Simulation summary

r2SCAN meta-GGA predicts that O substituting for N at the Σ3 (112)[1-10] symmetric tilt grain boundary in rock-salt TiN (substituting for N 1.2 Å from the boundary plane, one solute atom per 0.88 nm²) (remark: not checked against measurements) has a segregation energy from a substitutional site in bulk TiN (negative if bound) of -0.72 eV.